Computed values

monoclinic C8H4N2 (P21/c); DSH; calculated E_g^dir: 5.908 eV
tetragonal FeGaAl intermetallic (I4mm), at a pressure of 6 GPa; PBEsol+DMFT; largest persistent d-electron local moment in the paramagnet: 0.160 μ_B; largest instantaneous d-shell moment m_inst: 1.623 μ_B; mass enhancement factor: 1.408
rhombohedral KSmTe2 (potassium samarium telluride) (R-3m); PBEsol+SOC; magnetic moment per atom: 1.3 μB per atom
CaSn2S3 (P-3m1); r²SCAN+SOC; calculated VBM–CBM gap: 0.6 eV
SnHfO4 (Cc); r²SCAN; mean bond length between the Hf site and its 4 nearest neighbours: 1.925 angstrom
orthorhombic NbCoNiCu intermetallic (Pmmm); DFT-LDA; electronic DOS in a window of about ±0.2 eV centered on the Fermi energy: 1.226 states/eV per atom; mean Fermi speed: 2.199 10⁵ m/s
cubic IrPt3 intermetallic (Pm-3m); r²SCAN+rVV10; atomic volume: 15 Å^3/atom
cubic ScNi2Cd intermetallic (Fm-3m); TM; E_f: -0.3 eV atom⁻¹
HF (Fm-3m), at 1.5 GPa; r²SCAN+rVV10; unit-cell edge length a: 3.424 angstrom; density: 3.309 g/cm^3; avg. NN distance r_NN: 1.712 angstrom; mean bond length between the F site and its 6 nearest neighbours: 1.712 angstrom; vs expt.: HF (solid, Cmc21) at ambient pressure: density = 1.663 g/cm³ (solid state)
monoclinic CI3F3Ge (C2/m); HSE06+D3 (remark: doubtful); m_h* (harmonic average over directions): 1.766 m0
orthorhombic AgC4N3 (Ima2), (010) biaxial strain, ε = +0.8%; HSE06+D3(BJ); calculated VBM–CBM gap: 4.7 eV
cubic NpCo2 intermetallic (Fd-3m), (001) biaxial strain, ε = +1.5%; GGA-PBEsol; density: 15.18 g/cm^3; avg. NN distance r_NN: 2.497 angstrom; shortest bond length from Np to its first coordination sphere: 2.740 angstrom; longest center-to-vertex distance in the Np coordination polyhedron: 2.934 angstrom; strain component in the direction normal to (001): -2.731 %
AuBe5-type UNi5, under biaxial strain of +3% in the (001) plane, other dimensions fixed; GGA-PBEsol (remark: without LO-TO splitting); ω_max(Γ): 369 1/cm
orthorhombic LaCoH5 (lanthanum cobalt hydride) (Immm); GGA-PBEsol; E_f: -0.5 eV atom⁻¹
monoclinic La2Pd2Au3 intermetallic (C2/m), (010) biaxial strain, ε = +0.75%; PBEsol+DMFT; largest persistent d-electron local moment in the paramagnet: 0.000 μ_B; largest instantaneous d-shell moment m_inst: 0.690 μ_B; mass enhancement factor: 1.005
tetragonal Co2P (cobalt phosphide) (I4/mmm); HSE; E_f: -0.3 eV atom⁻¹; vs expt.: Co2P (anti-PbCl2 type, Pnma): formation enthalpy = -179.9 kJ/mol (from red phosphorus)